- YAs5O14 (Pnma, orthorhombic): DFT (r2SCAN) volumetric mass density 3.98 g/cm³, ΔE vs. competing phases 61 meV/atom, cohesion energy 4.48 eV/atom
- GaLa4Si3 (Pmm2, orthorhombic): DFT (r2SCAN) volumetric mass density 5.55 g/cm³, ΔE vs. competing phases 3 meV/atom, cohesion energy 4.86 eV/atom, DOS at E_F 0.50 per eV per atom
- Th3SiBi2 (Fddd, orthorhombic): r²SCAN+rVV10 volumetric mass density 10.00 g/cm³, ΔE vs. competing phases -1 meV/atom, cohesion energy 5.60 eV/atom, DOS at E_F 0.58 per eV per atom
- Bi2SbTe3 (P-3m1, trigonal): r²SCAN+D4 volumetric mass density 7.40 g/cm³, ΔE vs. competing phases 8 meV/atom, DOS at E_F 0.02 per eV per atom
- PbK6Se4 (P63mc, hexagonal): r²SCAN+rVV10 volumetric mass density 3.27 g/cm³, ΔE vs. competing phases 3 meV/atom, cohesion energy 2.96 eV/atom
- Cd6SnO8 (Fm-3m): DFT (r2SCAN) volumetric mass density 7.44 g/cm³, ΔE vs. competing phases 15 meV/atom, cohesion energy 3.52 eV/atom
- baddeleyite-type niobium oxynitride: optB86b-vdW volumetric mass density 6.35 g/cm³, ΔE vs. competing phases -47 meV/atom
- Hf5C4O (C2/m, monoclinic): DFT (r2SCAN) volumetric mass density 12.83 g/cm³, ΔE vs. competing phases 15 meV/atom, cohesion energy 7.98 eV/atom, DOS at E_F 0.22 per eV per atom
- Ni3Ge4 (C2/m, monoclinic): DFT (r2SCAN) volumetric mass density 7.88 g/cm³, ΔE vs. competing phases 37 meV/atom, cohesion energy 4.40 eV/atom, DOS at E_F 0.41 per eV per atom
- NiCa2TeO6 (P21/c, monoclinic): r²SCAN+U volumetric mass density 5.18 g/cm³, ΔE vs. competing phases -15 meV/atom
- Sc5BS4 (I4/m, tetragonal): DFT (r2SCAN) volumetric mass density 3.50 g/cm³, ΔE vs. competing phases 14 meV/atom, cohesion energy 5.68 eV/atom, DOS at E_F 0.31 per eV per atom
- GaMgON (Pca21, orthorhombic): DFT (r2SCAN) volumetric mass density 4.39 g/cm³, ΔE vs. competing phases 131 meV/atom, cohesion energy 4.73 eV/atom
- Cd3Au (Pm-3m, cubic): DFT (r2SCAN) volumetric mass density 11.24 g/cm³, ΔE vs. competing phases 62 meV/atom, cohesion energy 1.76 eV/atom, DOS at E_F 0.29 per eV per atom; vs experiment: Cd3Au (Cu3P type, P63cm): density = 10.88 g/cm³ (X-ray density, X-ray diffraction)
- cubic calcium titanium oxide: DFT (r2SCAN) volumetric mass density 3.95 g/cm³, ΔE vs. competing phases 66 meV/atom, cohesion energy 6.44 eV/atom; vs experiment: CaTiO3 (perovskite, Pnma): density = 4 g/cm³ (specific gravity)
- PtY2Se (Cmcm, orthorhombic): DFT (r2SCAN) volumetric mass density 8.03 g/cm³, ΔE vs. competing phases 22 meV/atom, cohesion energy 5.80 eV/atom, DOS at E_F 0.64 per eV per atom
- Heusler AlZrPd2 (Fm-3m, cubic): DFT (r2SCAN) volumetric mass density 8.30 g/cm³, ΔE vs. competing phases 27 meV/atom, cohesion energy 5.20 eV/atom, DOS at E_F 0.64 per eV per atom
- Pd2Mg5Ba (Immm, orthorhombic): r²SCAN+rVV10 volumetric mass density 4.15 g/cm³, ΔE vs. competing phases 14 meV/atom, cohesion energy 2.92 eV/atom, DOS at E_F 0.54 per eV per atom
- TaTi3N (Pm, monoclinic): DFT (r2SCAN) volumetric mass density 7.63 g/cm³, ΔE vs. competing phases 79 meV/atom, cohesion energy 6.14 eV/atom, DOS at E_F 0.58 per eV per atom
- K2NaCuF6 (Fm-3m): r²SCAN+U volumetric mass density 3.38 g/cm³, ΔE vs. competing phases -45 meV/atom
- Rh4RuLa2B4 (Fmmm, orthorhombic): DFT (r2SCAN) volumetric mass density 8.85 g/cm³, ΔE vs. competing phases -8 meV/atom, cohesion energy 6.26 eV/atom, DOS at E_F 0.15 per eV per atom
- AlYBa2Te5 (Cmc21, orthorhombic): DFT (r2SCAN) volumetric mass density 5.21 g/cm³, ΔE vs. competing phases 7 meV/atom, cohesion energy 4.18 eV/atom
- V-phase Ni4Ti4Si7: DFT (r2SCAN) volumetric mass density 5.39 g/cm³, ΔE vs. competing phases -12 meV/atom, cohesion energy 5.39 eV/atom, DOS at E_F 0.51 per eV per atom
- In3AuZr4 (P4/mmm, tetragonal): DFT (r2SCAN) volumetric mass density 8.86 g/cm³, ΔE vs. competing phases 28 meV/atom, cohesion energy 4.62 eV/atom, DOS at E_F 0.75 per eV per atom
- Pt3La4 (R-3c, rhombohedral): DFT (r2SCAN) volumetric mass density 9.70 g/cm³, ΔE vs. competing phases -6 meV/atom, cohesion energy 5.81 eV/atom, DOS at E_F 0.82 per eV per atom